Simulation summary

At the transition-state theory on HSE06-D3(BJ)//r²SCAN+rVV10 level, the reaction Cl* + Hf(OtBu)4 → OtBu* + HfCl(OtBu)3 (Hf(OtBu)4 = tetrakis(tert-butoxo)hafnium) on chlorinated monoclinic HfO2(-111) surface with 2.3 terminal and 6.9 bridging Cl atoms per nm² (surface cell area 1.31 nm², p = 10 Pa) (remark: r2SCAN+rVV10 missed its lab check on sticking probabilities; a higher saddle may lie on the way; crowded by its periodic images; includes the strain of a crowded layer) shows an E_a(from adsorbed state, 250 °C) in the Arrhenius rate law of 2.49 eV, a log10 of the rate constant from the adsorbed state in s⁻¹ at 250 °C of -15.3, a log10 of the rate constant of the reverse reaction in s⁻¹ at 250 °C of -14.5 and a log10 γ (γ = reaction probability per collision) at 250 °C of -23.9. At the transition-state theory on optB88-vdW//r²SCAN+rVV10 level, Mo(CO)6 adsorbed on a full inhibitor layer of methanesulfonic acid (bound by MeSO3H → CH3SO3* + ½ H2; 5.6 per nm²) on clean TiN(100) (surface cell area 1.78 nm², p = 10 Pa) (remark: not checked against measurements; with estimated vibrations) shows a log10(equilibrium coverage) of the molecularly adsorbed species at 250 °C, as a fraction of sites and with reactions neglected of -8.9. According to transition-state theory on optB88-vdW//r²SCAN+rVV10, the reaction O-H* + TiI4 → O-TiI3* + HI at a full inhibitor layer of (dimethylamino)trimethylsilane (bound by SiMe3(NMe2) + H* → SiC3H9* + C2H7N; 2.8 per nm²), less one molecule per cell, on a-SiO2 with a surface OH coverage of 4.1 per nm² (surface cell area 1.45 nm², p = 10 Pa) (remark: not checked against measurements; one patch of a glass that a learned potential made; the slab has a lower form; with estimated vibrations) has an E_a(from adsorbed state, 400 °C) in the Arrhenius rate law of 0.77 eV, a log10 of the rate constant from the adsorbed state in s⁻¹ at 400 °C of 7.1, a log10 of the rate constant of the reverse reaction in s⁻¹ at 400 °C of 9.7 and a log10 γ (γ = reaction probability per collision) at 400 °C of -5.6. At the transition-state theory on r²SCAN+rVV10 level, RuO4 adsorbed on a full inhibitor layer of thiophene (bound by thiophene → C4H3S* + ½ H2; 4.7 per nm²), less one molecule per cell, on bare (111) face of copper (surface cell area 1.48 nm², p = 10 Pa) (remark: not checked against measurements; with estimated vibrations) shows a log10(equilibrium coverage) of the molecularly adsorbed species at 250 °C, as a fraction of sites and with reactions neglected of 0.0.